When La2IrCuC (P4/mmm) is calculated with r2SCAN meta-GGA, the density of states at the Fermi energy including spin-orbit interaction is 0.36 per eV per atom and the cohesive energy including spin-orbit coupling is 5.54 eV/atom.